DFT results

HISS + transition-state theory with r²SCAN prefactors predicts that V_O in low-density a-InGaZnO4 (4.75 g/cm³) (168-atom sample no. 1) (remark: a learned potential made the glass; not checked against measurements) has a diffusion activation energy of the defect (charge state +2, 100–400 °C) of 1.63 eV and a log10 of the Arrhenius prefactor of the diffusivity in cm²/s for charge +2 between 100 and 400 °C of -1.9.